Simulation summary

low-density non-crystalline InGaZnO4 (mass density 5.24 g/cm³), O atom (bonded to 1 Ga and 3 Zn; 3.16 Å from the defect) at an O vacancy with one H 2.4 Å away (charge -1; as H on metal; the missing O was bonded to 1 Ga and 2 Zn; the metals nearest to the vacant site are Zn at 1.5 Å, Ga at 1.6 Å, Zn at 1.6 Å, Zn at 3.5 Å and Ga at 3.6 Å)
functional: HSE06 on r2SCAN geometries
remark: such values missed their lab check; a learned potential made the glass; metals trap two of the electrons, and in HSE06 such forms are almost never as stable as charge +1
electric quadrupole coupling constant C_Q of the O-17 nucleus: -2.01 MHz

amorphous InGaZnO_x (In/Ga/Zn molar ratio 4/1/1), O atom (bonded to 2 In, 1 Ga and 1 Zn; 3.94 Å from the defect) at interstitial H (charge +1; as a hydroxyl; nearest metals Zn at 2.4 Å, Ga at 2.5 Å, In at 2.6 Å, In at 2.8 Å and In at 2.9 Å)
functional: DFT-r2SCAN
remark: such values missed their lab check; a learned potential made the glass
electric quadrupole coupling constant C_Q of the O-17 nucleus: 2.96 MHz
electric-field-gradient (EFG) asymmetry η: 0.83

a-Ga-Zn-O (cation ratio Ga:Zn = 1:1), O atom (bonded to 1 Ga and 2 Zn at 1.82 to 1.93 Å), non-defective cell, melt-quench realization 5
functional: LAK on r2SCAN geometries
remark: such values missed their lab check; a learned potential made the glass; the sign means little, as η is near 1
electric quadrupole coupling constant C_Q of the O-17 nucleus: -3.64 MHz

amorphous InGaZnO_x (In/Ga/Zn molar ratio 1/3/2), O atom (bonded to 2 Ga and 1 Zn; 3.33 Å from the defect) at an O vacancy holding one H (charge -1; as H on metal; the missing O was bonded to 2 Ga and 1 Zn; nearest metals Ga at 1.5 Å, Ga at 1.7 Å, Zn at 2.3 Å, Ga at 3.2 Å and Ga at 3.3 Å)
functional: LAK on r2SCAN geometries
remark: such values missed their lab check; a learned potential made the glass; metals trap two of the electrons, and in HSE06 such forms are almost never as stable as charge +1
electric quadrupole coupling constant C_Q of the O-17 nucleus: 4.09 MHz